We ran DFT (LDA) on calcite-type GaBO$_3$ (R$\bar{3}$c) and found that its E$_{form}$ is -2.42 eV per atom.

When MoSeTe (Pm) is calculated with SevenNet-0 (machine-learned potential) (remark: doubtful: it includes the strain energy of another functional's geometry), the E$_{form}$ is -0.52 eV per atom.

We ran DFT (r2SCAN) on TaSi$_4$C$_5$ (R3m) (remark: doubtful: it includes the strain energy of another functional's geometry) and found that its E$_{form}$ is -0.19 eV per atom.

When B$_4$AlSb$_5$ (Imm2) is calculated with DFT-PBE, the E$_{form}$ is 0.37 eV per atom.

When Cs2AgF4 (I4/mmm) is calculated with DFT-PBE, the E$_{form}$ is -2.08 eV per atom.

When Zr$_2$NbN$_3$ (P$\bar{3}$m1) is calculated with DFT-PBEsol, the E$_{form}$ is -1.72 eV per atom.

When Pb2HfZrO6 (P4/mmm) is calculated with DFT (r2SCAN) (remark: doubtful: it includes the strain energy of another functional's geometry), the E$_{form}$ is -2.79 eV per atom.

We ran PBE+D3(BJ) on SnPt2Se6 (P-3m1) and found that its E$_{form}$ is -0.37 eV per atom.

When TiMo$_2$CrB$_4$ (Amm2) is calculated with DFT-PBEsol (remark: doubtful: it includes the strain energy of another functional's geometry), the E$_{form}$ is -0.68 eV per atom.

When CdFe$_2$B$_2$O$_7$ (R$\bar{3}$c) is calculated with PBE+U, the E$_{form}$ is -2.13 eV per atom.

We ran WC on Ba$_3$Ti$_2$PbO$_9$ (Cmmm) and found that its E$_{form}$ is -2.90 eV per atom.

We ran MACE-MPA-0 (machine-learned potential) on delafossite AgInO$_2$ and found that its E$_{form}$ is -1.18 eV per atom.

When CrW$_3$C$_2$N$_2$ (Fmm2) is calculated with DFT (r2SCAN), the E$_{form}$ is -0.28 eV per atom.

When TiHfCN (R3m) is calculated with PET-OMAD-S (machine-learned potential), the E$_{form}$ is -1.49 eV per atom.

When Mo6NiSe8 (R-3) is calculated with MACE-MPA-0 (machine-learned potential), the E$_{form}$ is -0.42 eV per atom.

We ran PW91 on HgBe2S2Se (Imm2) and found that its E$_{form}$ is -0.67 eV per atom.

When ScGa$_2$AlO$_6$ (R3) is calculated with DFT-PBE (remark: doubtful: it includes the strain energy of another functional's geometry), the E$_{form}$ is -2.48 eV per atom.

We ran r²SCAN+D3(BJ) on InS (P6$_3$/mmc) (started as P63/mmc) (remark: doubtful: it includes the strain energy of another functional's geometry) and found that its E$_{form}$ is -0.75 eV per atom. In the lab, InS (Pnnm) shows a formation enthalpy of -138.1 kJ/mol (298.15 K).

When Sc$_2$InGaO$_6$ (P$\bar{3}$m1) is calculated with DFT-PBEsol (remark: doubtful: it includes the strain energy of another functional's geometry), the E$_{form}$ is -2.69 eV per atom.

We ran DFT (r2SCAN) on rock-salt VH and found that its E$_{form}$ is -0.19 eV per atom.

We ran DFT (LDA) on Ag$_2$BiAsO$_6$ (R3) and found that its E$_{form}$ is -0.99 eV per atom.

When WPtSe$_4$ (P2/m) is calculated with rev-vdW-DF2 (remark: doubtful: it includes the strain energy of another functional's geometry), the E$_{form}$ is -0.18 eV per atom.

We ran PET-MAD-S 1.6 (machine-learned potential) on ScBN$_2$ (P3m1) and found that its E$_{form}$ is -0.87 eV per atom.

We ran DFT-PBE on TiTaCo$_2$ (P4/mmm) and found that its E$_{form}$ is -0.28 eV per atom.

We ran DFT (r2SCAN) on cubic perovskite AlBiO$_3$ and found that its E$_{form}$ is -2.19 eV per atom.

When cubic perovskite CsPbF$_3$ is calculated with DFT (LDA) (remark: doubtful: it includes the strain energy of another functional's geometry), the E$_{form}$ is -2.64 eV per atom.

When Ca$_3$GeS (Pm$\bar{3}$m) is calculated with DFT (LDA), the E$_{form}$ is -1.01 eV per atom.

When HfW$_3$Si$_8$ (Cmmm) is calculated with PET-OMAD-S (machine-learned potential), the E$_{form}$ is -0.42 eV per atom.

We ran DFT-PBE on TiTaCSi (R3m) and found that its E$_{form}$ is -0.59 eV per atom.

We ran PBEsol+SOC on ordered Si$_{0.25}$Ge$_{0.75}$ (P$\bar{4}$m2) and found that its E$_{form}$ is 0.02 eV per atom.

We ran RPBE on La$_2$RuAlO$_6$ (P4/mmm) (remark: doubtful: it includes the strain energy of another functional's geometry) and found that its E$_{form}$ is -2.39 eV per atom.

When Fe$_2$CoPd (Cmcm) is calculated with PET-OMat-S (machine-learned potential), the E$_{form}$ is 0.04 eV per atom.